Calculated properties

| crystal | space group | case | theory | remark | result |
|---|---|---|---|---|---|
| Ca$_{8}$AsP$_{3}$I$_{4}$ | R$\bar{3}$m | As$_\text{P}$ center | HSE06 | - | (+/0) thermodynamic transition level above the valence band edge 0.00 eV; (+/0) thermodynamic transition level below the conduction band edge 2.26 eV |
| ordered ZnSiAs$_{1.5}$P$_{0.5}$ | C2 | V$_\text{Zn}$ center, in the growth that favours it most | r²SCAN with HSE06 band edges | further charges may be stable | E$_{form}$ at the VBM (q = +2) 2.67 eV; E$_{form}$ at the VBM (q = 0) 2.45 eV; E$_{form}$ at the VBM (q = -1) 2.57 eV; E$_{form}$ at the VBM (q = -2) 3.00 eV |
| chalcopyrite copper aluminium disulphide | - | (110) surface plane, top layer CuAlS$_{2}$, then CuAlS$_{2}$ | r²SCAN | - | Cu surface-atom displacement along the outward normal, referenced to the slab center -0.52 Å; Al surface-atom displacement along the outward normal, referenced to the slab center -0.56 Å |
| trigonal V$_{6}$C$_{5}$ | - | vanadium vacancy hopping, path: the easiest | r²SCAN on a learned potential's paths | - | migration energy barrier 4.38 eV |
| SnF$_{4}$ (stannic fluoride) | I4/mmm | Ni$_\text{Sn}$ center, in the growth that favours it most | r²SCAN+rVV10 with HSE06 band edges | - | defect formation energy with E$_{F}$ halfway between the VBM and CBM 1.88 eV |
| scheelite-type zirconium orthogermanate | - | F$_\text{O}$ center | r²SCAN with HSE06 band edges | - | (+/-) thermodynamic transition level above the valence band edge 4.66 eV; (+/-) thermodynamic transition level below the conduction band edge 1.11 eV |
| Mg3Mo2Al18 | Fd-3m | (100) surface, ending in 2 Al over MgAl4 | r²SCAN | - | work function φ 4.5 eV |
| zircon-type scandium orthoarsenate | - | As$_\text{Sc}$ center | r²SCAN with HSE06 band edges | further charges may be stable | free-to-bound emission linewidth at 300 K (electron capture in charge state +1) 0.62 eV |
| AuGeAs | C2 | V$_\text{Au}$ center | HSE06 | - | (0/-) thermodynamic transition level above the valence band edge 0.00 eV; (0/-) thermodynamic transition level below the conduction band edge 0.45 eV |
| Na$_{3}$VF$_{6}$ (sodium hexafluorovanadate(III)) | P2$_{1}$/c | (001) surface plane, top layer Na, then F, from the bulk band edges | HSE06 | - | electron affinity 1.8 eV |
| Ba2BiAlS5 | Cmc21 | (100) surface, ending in Ba2BiAlS5 over Ba2BiAlS5, from the bulk band edges | HSE06 | - | ionisation energy 5.2 eV |
| Bi$_{4}$V$_{2}$O$_{11}$ | P$\bar{1}$ | v$_\text{O}$ center, site 2i at 0.44 0.81 0.14, in the growth that favours it most | r²SCAN with HSE06 band edges | further charges may be stable | defect formation energy with E$_{F}$ halfway between the VBM and CBM -0.31 eV |
| Nb$_{2}$Cr$_{2}$C$_{3}$ | C2/m | (31$\bar{1}$) surface plane, top layer Cr, then Nb$_{2}$C$_{3}$ | r²SCAN | - | Cr surface-atom displacement along the outward normal, referenced to the slab center -0.18 Å |
| Li3NbO4 | I-43m | Ti on Nb's site | r²SCAN with HSE06 band edges | further charges may be stable | number of singly occupied orbitals in the +2 charge state 1; number of singly occupied orbitals in the +1 charge state 0.00; number of singly occupied orbitals in the -1 charge state 0.00 |
| Zr3GaC | Cmcm | (001) surface, ending in ZrGa over Zr and, on the other side, ending in Zr over C | r²SCAN | - | γ$_{avg}$ 2.04 J/m^2; mean tensile surface stress τ (in-plane average) 2.5 N/m |
| PdS2O6F2 | P-3 | - | HSE06 | - | calculated bandgap in the monolayer limit 3.51 eV |